DFT results

When the complex formed by a phosphorus substitutional on nitrogen and a germanium substitutional on gallium (P_N–Ge_Ga) in GaN (charge +1, Cs symmetry, local vibrational mode: the 2nd highest of 3, in a phonon gap) is calculated with r²SCAN, the proportion of the vibrational mode's kinetic energy localised on the phosphorus of the defect is 0.75, the maximum kinetic energy distribution (KED) fraction among the 3 gallium atoms 2.22 Å from the defect's phosphorus is 0.12, the fraction of the mode's kinetic energy on a Ga atom 2.22 Å from the defect's P atom (2nd largest fraction among 3 such atoms) is 0.05, the mode KE fraction on one Ga at 2.22 Å from defect P (3rd highest of 3 values) is 0.03 and the vibration angle of the defect's P atom with respect to the c-axis is 24 °.